DFT (r2SCAN) run on TiIrO4 (space group Cmmm) finished: plasma frequency ω_p = 3.01 eV, Fermi velocity v_F (rms) = 3.10 ×10⁵ m/s, figure of merit ρ_0λ = 17.4 ×10⁻¹⁶ Ω m², minimum plasma frequency = 2.85 eV, maximum plasma frequency = 3.17 eV, best-axis ρλ = 16.4 ×10⁻¹⁶ Ω m²
DFT (r2SCAN) run on SrRh2Cu (space group R3m) finished: plasma frequency ω_p = 3.72 eV, Fermi velocity v_F (rms) = 3.93 ×10⁵ m/s, figure of merit ρ_0λ = 16.1 ×10⁻¹⁶ Ω m², minimum plasma frequency = 1.91 eV, maximum plasma frequency = 4.35 eV, best-axis ρλ = 11.3 ×10⁻¹⁶ Ω m²
DFT (r2SCAN) run on Sr2Au9Bi (space group R-3m) finished: plasma frequency ω_p = 3.60 eV, Fermi velocity v_F (rms) = 7.09 ×10⁵ m/s, figure of merit ρ_0λ = 27.6 ×10⁻¹⁶ Ω m², minimum plasma frequency = 3.18 eV, maximum plasma frequency = 4.33 eV, best-axis ρλ = 20.0 ×10⁻¹⁶ Ω m²
DFT (r2SCAN) run on Sr2Pd3In (space group R-3m) finished: plasma frequency ω_p = 3.89 eV, Fermi velocity v_F (rms) = 5.48 ×10⁵ m/s, figure of merit ρ_0λ = 18.8 ×10⁻¹⁶ Ω m², minimum plasma frequency = 3.75 eV, maximum plasma frequency = 4.17 eV, best-axis ρλ = 15.6 ×10⁻¹⁶ Ω m²
DFT (r2SCAN) run on Cu2Ge (space group I4/mmm) finished: plasma frequency ω_p = 8.44 eV, Fermi velocity v_F (rms) = 11.2 ×10⁵ m/s, figure of merit ρ_0λ = 8.05 ×10⁻¹⁶ Ω m², minimum plasma frequency = 7.11 eV, maximum plasma frequency = 9.03 eV, best-axis ρλ = 7.14 ×10⁻¹⁶ Ω m²
DFT (r2SCAN) run on Ti5TaSn2 (space group P-4m2) finished: plasma frequency ω_p = 2.78 eV, Fermi velocity v_F (rms) = 2.27 ×10⁵ m/s, figure of merit ρ_0λ = 16.6 ×10⁻¹⁶ Ω m², minimum plasma frequency = 2.71 eV, maximum plasma frequency = 2.92 eV, best-axis ρλ = 15.3 ×10⁻¹⁶ Ω m²
r²SCAN+rVV10 run on ordered Ta5Se0.5S1.5 (space group P4mm) finished: plasma frequency ω_p = 3.30 eV, Fermi velocity v_F (rms) = 4.10 ×10⁵ m/s, figure of merit ρ_0λ = 21.1 ×10⁻¹⁶ Ω m², minimum plasma frequency = 2.15 eV, maximum plasma frequency = 3.74 eV, best-axis ρλ = 16.3 ×10⁻¹⁶ Ω m²
DFT (r2SCAN) run on SrNb2As2 (space group I4/mmm) finished: plasma frequency ω_p = 3.75 eV, Fermi velocity v_F (rms) = 5.58 ×10⁵ m/s, figure of merit ρ_0λ = 20.7 ×10⁻¹⁶ Ω m², minimum plasma frequency = 2.20 eV, maximum plasma frequency = 4.32 eV, best-axis ρλ = 16.4 ×10⁻¹⁶ Ω m²
DFT (r2SCAN) run on Mg2Ir3Si (space group Cmmm) finished: plasma frequency ω_p = 5.78 eV, Fermi velocity v_F (rms) = 10.1 ×10⁵ m/s, figure of merit ρ_0λ = 15.1 ×10⁻¹⁶ Ω m², minimum plasma frequency = 5.39 eV, maximum plasma frequency = 6.06 eV, best-axis ρλ = 13.6 ×10⁻¹⁶ Ω m²
DFT (r2SCAN) run on AgAu3Ga2 (space group C2/c) finished: plasma frequency ω_p = 5.80 eV, Fermi velocity v_F (rms) = 9.30 ×10⁵ m/s, figure of merit ρ_0λ = 14.3 ×10⁻¹⁶ Ω m², minimum plasma frequency = 4.81 eV, maximum plasma frequency = 6.83 eV, best-axis ρλ = 10.7 ×10⁻¹⁶ Ω m²
r²SCAN+rVV10 run on La4SeBr5 (space group C2/m) finished: plasma frequency ω_p = 1.71 eV, Fermi velocity v_F (rms) = 3.80 ×10⁵ m/s, figure of merit ρ_0λ = 83.2 ×10⁻¹⁶ Ω m², minimum plasma frequency = 0.56 eV, maximum plasma frequency = 2.78 eV, best-axis ρλ = 39.1 ×10⁻¹⁶ Ω m²
DFT (r2SCAN) run on Sc2ZrAl2 (space group Cmcm) finished: plasma frequency ω_p = 1.67 eV, Fermi velocity v_F (rms) = 2.93 ×10⁵ m/s, figure of merit ρ_0λ = 56.4 ×10⁻¹⁶ Ω m², minimum plasma frequency = 0.91 eV, maximum plasma frequency = 2.10 eV, best-axis ρλ = 40.6 ×10⁻¹⁶ Ω m²
DFT (r2SCAN) run on Ca3Ni2Si2 (space group Pbcm) finished: plasma frequency ω_p = 2.26 eV, Fermi velocity v_F (rms) = 3.24 ×10⁵ m/s, figure of merit ρ_0λ = 33.6 ×10⁻¹⁶ Ω m², minimum plasma frequency = 0.95 eV, maximum plasma frequency = 3.28 eV, best-axis ρλ = 17.9 ×10⁻¹⁶ Ω m²
DFT (r2SCAN) run on Pd4Pt4Sn (space group I4/mmm) finished: plasma frequency ω_p = 5.43 eV, Fermi velocity v_F (rms) = 4.08 ×10⁵ m/s, figure of merit ρ_0λ = 7.96 ×10⁻¹⁶ Ω m², minimum plasma frequency = 5.18 eV, maximum plasma frequency = 5.90 eV, best-axis ρλ = 6.77 ×10⁻¹⁶ Ω m²
DFT (r2SCAN) run on MnRu2Zn (space group P4/mmm) finished: plasma frequency ω_p = 4.70 eV, Fermi velocity v_F (rms) = 5.10 ×10⁵ m/s, figure of merit ρ_0λ = 12.5 ×10⁻¹⁶ Ω m², minimum plasma frequency = 2.52 eV, maximum plasma frequency = 5.47 eV, best-axis ρλ = 9.54 ×10⁻¹⁶ Ω m²
DFT (r2SCAN) run on Dy3Co2Ge4 (space group C2/m) finished: plasma frequency ω_p = 2.19 eV, Fermi velocity v_F (rms) = 2.75 ×10⁵ m/s, figure of merit ρ_0λ = 30.8 ×10⁻¹⁶ Ω m², minimum plasma frequency = 1.70 eV, maximum plasma frequency = 2.55 eV, best-axis ρλ = 23.9 ×10⁻¹⁶ Ω m²
DFT (r2SCAN) run on Mn5GeSi2 (space group Amm2) finished: plasma frequency ω_p = 3.08 eV, Fermi velocity v_F (rms) = 3.85 ×10⁵ m/s, figure of merit ρ_0λ = 22.6 ×10⁻¹⁶ Ω m², minimum plasma frequency = 2.74 eV, maximum plasma frequency = 3.65 eV, best-axis ρλ = 15.9 ×10⁻¹⁶ Ω m²
r²SCAN+U run on Sr2LaMn2O7 (space group I4mm) finished: plasma frequency ω_p = 2.74 eV, Fermi velocity v_F (rms) = 6.85 ×10⁵ m/s, figure of merit ρ_0λ = 45.1 ×10⁻¹⁶ Ω m², minimum plasma frequency = 0.41 eV, maximum plasma frequency = 3.35 eV, best-axis ρλ = 30.4 ×10⁻¹⁶ Ω m²
DFT (r2SCAN) run on SrLaRh2O6 (space group Imm2) finished: plasma frequency ω_p = 1.64 eV, Fermi velocity v_F (rms) = 1.78 ×10⁵ m/s, figure of merit ρ_0λ = 35.5 ×10⁻¹⁶ Ω m², minimum plasma frequency = 1.33 eV, maximum plasma frequency = 1.82 eV, best-axis ρλ = 31.9 ×10⁻¹⁶ Ω m²
DFT (r2SCAN) run on MgPd6Ga (space group Cmmm) finished: plasma frequency ω_p = 4.45 eV, Fermi velocity v_F (rms) = 4.50 ×10⁵ m/s, figure of merit ρ_0λ = 12.7 ×10⁻¹⁶ Ω m², minimum plasma frequency = 3.79 eV, maximum plasma frequency = 5.05 eV, best-axis ρλ = 9.93 ×10⁻¹⁶ Ω m²
DFT (r2SCAN) run on Mg2Pd6Te (space group P-62m) finished: plasma frequency ω_p = 4.27 eV, Fermi velocity v_F (rms) = 6.48 ×10⁵ m/s, figure of merit ρ_0λ = 18.1 ×10⁻¹⁶ Ω m², minimum plasma frequency = 3.77 eV, maximum plasma frequency = 5.12 eV, best-axis ρλ = 12.3 ×10⁻¹⁶ Ω m²
DFT (r2SCAN) run on Mg2Ag7 (space group Cmcm) finished: plasma frequency ω_p = 7.35 eV, Fermi velocity v_F (rms) = 11.6 ×10⁵ m/s, figure of merit ρ_0λ = 11.2 ×10⁻¹⁶ Ω m², minimum plasma frequency = 7.16 eV, maximum plasma frequency = 7.54 eV, best-axis ρλ = 10.8 ×10⁻¹⁶ Ω m²
DFT (r2SCAN) run on ordered MgIn2.5Ga0.5 (space group Cmcm) finished: plasma frequency ω_p = 6.64 eV, Fermi velocity v_F (rms) = 9.89 ×10⁵ m/s, figure of merit ρ_0λ = 11.7 ×10⁻¹⁶ Ω m², minimum plasma frequency = 6.24 eV, maximum plasma frequency = 6.93 eV, best-axis ρλ = 10.9 ×10⁻¹⁶ Ω m²
DFT (r2SCAN) run on Ba2LaAg (space group P4mm) finished: plasma frequency ω_p = 2.06 eV, Fermi velocity v_F (rms) = 3.03 ×10⁵ m/s, figure of merit ρ_0λ = 37.0 ×10⁻¹⁶ Ω m², minimum plasma frequency = 0.35 eV, maximum plasma frequency = 2.51 eV, best-axis ρλ = 25.0 ×10⁻¹⁶ Ω m²